* RbNa2InF6 (space group R3): r2SCAN + spin-orbit coupling SOC-induced valence-band spin splitting 2 meV, spin splitting of the conduction band 0.00 meV
* SrGeAs2 (space group C2/c, no. 15): r2SCAN + spin-orbit coupling SOC-induced valence-band spin splitting 0.00 meV, VB spin-splitting coefficient α 0.00 eV Å, spin splitting of the conduction band 0.00 meV, spin-splitting parameter α of the conduction band 0.00 eV Å
* Tl2MgTe2 (space group Ibam): r2SCAN + spin-orbit coupling SOC-induced valence-band spin splitting 0.00 meV, VB spin-splitting coefficient α 0.00 eV Å, spin splitting of the conduction band 0.00 meV, spin-splitting parameter α of the conduction band 0.00 eV Å
* RbPa(PO4)2 (space group P-3, no. 147): r2SCAN + spin-orbit coupling SOC-induced valence-band spin splitting 0.00 meV, VB spin-splitting coefficient α 0.00 eV Å, spin splitting of the conduction band 0.00 meV, spin-splitting parameter α of the conduction band 0.00 eV Å
* hcp YH3 (space group P63cm, no. 185): r2SCAN + spin-orbit coupling SOC-induced valence-band spin splitting 0.00 meV, spin splitting of the conduction band 0.00 meV
* potassium thorium chloride (K2ThCl8) (space group C2/m, no. 12): r2SCAN + spin-orbit coupling SOC-induced valence-band spin splitting 0.00 meV, VB spin-splitting coefficient α 0.00 eV Å, spin splitting of the conduction band 0.00 meV, spin-splitting parameter α of the conduction band 0.00 eV Å
* C4H4Cl4O3 (space group P21/c, no. 14): r2SCAN + spin-orbit coupling SOC-induced valence-band spin splitting 0.00 meV, VB spin-splitting coefficient α 0.00 eV Å, spin splitting of the conduction band 0.00 meV, spin-splitting parameter α of the conduction band 0.00 eV Å
* Sc-Nb-Ni-Sn compound ScNbNi2Sn2 (space group R3m, no. 160): r2SCAN + spin-orbit coupling SOC-induced valence-band spin splitting 0.00 meV, spin splitting of the conduction band 0.00 meV, spin-splitting parameter α of the conduction band 0.14 eV Å
* LiGa(PO4)F (space group P-1): r2SCAN + spin-orbit coupling SOC-induced valence-band spin splitting 0.00 meV, VB spin-splitting coefficient α 0.00 eV Å, spin splitting of the conduction band 0.00 meV, spin-splitting parameter α of the conduction band 0.00 eV Å
* Sr3CaH4Br4 (space group P4mm, no. 99): r2SCAN + spin-orbit coupling SOC-induced valence-band spin splitting 0.00 meV, spin splitting of the conduction band 0.00 meV
* Fr-K-Ag-Bi compound FrK2Ag3Bi2 (space group R-3m, no. 166): r2SCAN + spin-orbit coupling SOC-induced valence-band spin splitting 0.00 meV, VB spin-splitting coefficient α 0.00 eV Å, spin splitting of the conduction band 0.00 meV, spin-splitting parameter α of the conduction band 0.00 eV Å
* rubidium thallium yttrium chloride (RbTl2YCl6) (space group R3, no. 146): r2SCAN + spin-orbit coupling SOC-induced valence-band spin splitting 0.00 meV, spin splitting of the conduction band 170 meV, spin-splitting parameter α of the conduction band 0.72 eV Å
* Ba4BiTe2Br (space group I4/mmm): r2SCAN + spin-orbit coupling SOC-induced valence-band spin splitting 0.00 meV, VB spin-splitting coefficient α 0.00 eV Å, spin splitting of the conduction band 0.00 meV, spin-splitting parameter α of the conduction band 0.00 eV Å
* Tl3Zn2Cl2F5 (space group I4/mmm): r2SCAN + spin-orbit coupling SOC-induced valence-band spin splitting 0.00 meV, VB spin-splitting coefficient α 0.00 eV Å, spin splitting of the conduction band 0.00 meV, spin-splitting parameter α of the conduction band 0.00 eV Å
* C11H13N5 (space group C2/c): r2SCAN + spin-orbit coupling SOC-induced valence-band spin splitting 0.00 meV, VB spin-splitting coefficient α 0.00 eV Å, spin splitting of the conduction band 0.00 meV, spin-splitting parameter α of the conduction band 0.00 eV Å
* YGaO3 (space group R-3c): r2SCAN + spin-orbit coupling SOC-induced valence-band spin splitting 0.00 meV, VB spin-splitting coefficient α 0.00 eV Å, spin splitting of the conduction band 0.00 meV, spin-splitting parameter α of the conduction band 0.00 eV Å
* RbLiTeO4 (space group I-4, no. 82): r2SCAN + spin-orbit coupling SOC-induced valence-band spin splitting 0.00 meV, spin splitting of the conduction band 0.00 meV
* strontium platinum sulfide (SrPtS3) (space group Pnma, no. 62): r2SCAN + spin-orbit coupling SOC-induced valence-band spin splitting 0.00 meV, VB spin-splitting coefficient α 0.00 eV Å, spin splitting of the conduction band 0.00 meV, spin-splitting parameter α of the conduction band 0.00 eV Å
* TlHCO2 (space group Pnna, no. 52): r2SCAN + spin-orbit coupling SOC-induced valence-band spin splitting 0.00 meV, VB spin-splitting coefficient α 0.00 eV Å, spin splitting of the conduction band 0.00 meV, spin-splitting parameter α of the conduction band 0.00 eV Å
* C12H26Cl2N6O12Pd (space group P-1, no. 2): r2SCAN + spin-orbit coupling SOC-induced valence-band spin splitting 0.00 meV, VB spin-splitting coefficient α 0.00 eV Å, spin splitting of the conduction band 0.00 meV, spin-splitting parameter α of the conduction band 0.00 eV Å
* C36H36N2O3Zn (space group C2, no. 5): r2SCAN + spin-orbit coupling SOC-induced valence-band spin splitting 0.00 meV, spin splitting of the conduction band 0.00 meV
* potassium thallium chloride (K3TlCl6) (space group P21/c, no. 14): r2SCAN + spin-orbit coupling SOC-induced valence-band spin splitting 0.00 meV, VB spin-splitting coefficient α 0.00 eV Å, spin splitting of the conduction band 0.00 meV, spin-splitting parameter α of the conduction band 0.00 eV Å
* C24H10N2Na2O18Zn4 (space group C2/m, no. 12): r2SCAN + spin-orbit coupling SOC-induced valence-band spin splitting 0.00 meV, VB spin-splitting coefficient α 0.00 eV Å, spin splitting of the conduction band 0.00 meV, spin-splitting parameter α of the conduction band 0.00 eV Å
* GaAsO3 (space group R3m, no. 160): r2SCAN + spin-orbit coupling SOC-induced valence-band spin splitting 0.00 meV, spin splitting of the conduction band 0.00 meV
* Ba2(BO3)I (space group P-3m1): r2SCAN + spin-orbit coupling SOC-induced valence-band spin splitting 0.00 meV, VB spin-splitting coefficient α 0.00 eV Å, spin splitting of the conduction band 0.00 meV, spin-splitting parameter α of the conduction band 0.00 eV Å
* C2H5AgN2O5 (space group P21/c): r2SCAN + spin-orbit coupling SOC-induced valence-band spin splitting 0.00 meV, VB spin-splitting coefficient α 0.00 eV Å, spin splitting of the conduction band 0.00 meV, spin-splitting parameter α of the conduction band 0.00 eV Å
* rubidium magnesium beryllium selenide (Rb2MgBe2Se4) (space group C2/m, no. 12): r2SCAN + spin-orbit coupling SOC-induced valence-band spin splitting 0.00 meV, VB spin-splitting coefficient α 0.00 eV Å, spin splitting of the conduction band 0.00 meV, spin-splitting parameter α of the conduction band 0.00 eV Å
* potassium thallium molybdenum oxide (KTlMo2O8) (space group P-3m1, no. 164): r2SCAN + spin-orbit coupling SOC-induced valence-band spin splitting 0.00 meV, VB spin-splitting coefficient α 0.00 eV Å, spin splitting of the conduction band 0.00 meV, spin-splitting parameter α of the conduction band 0.00 eV Å
* K3Tl2AcO6 (space group C2/m): r2SCAN + spin-orbit coupling SOC-induced valence-band spin splitting 0.00 meV, VB spin-splitting coefficient α 0.00 eV Å, spin splitting of the conduction band 0.00 meV, spin-splitting parameter α of the conduction band 0.00 eV Å
* barium titanium fluoride (BaTiF6) (space group R-3m, no. 166): r2SCAN + spin-orbit coupling SOC-induced valence-band spin splitting 0.00 meV, VB spin-splitting coefficient α 0.00 eV Å, spin splitting of the conduction band 0.00 meV, spin-splitting parameter α of the conduction band 0.00 eV Å
* BaAg2SiTe2S2 (space group C2, no. 5): r2SCAN + spin-orbit coupling SOC-induced valence-band spin splitting 0.00 meV, VB spin-splitting coefficient α 0.08 eV Å, spin splitting of the conduction band 5 meV, spin-splitting parameter α of the conduction band 0.19 eV Å
* C10H5Cl4NS2 (space group P21): r2SCAN + spin-orbit coupling SOC-induced valence-band spin splitting 0.00 meV, spin splitting of the conduction band 0.00 meV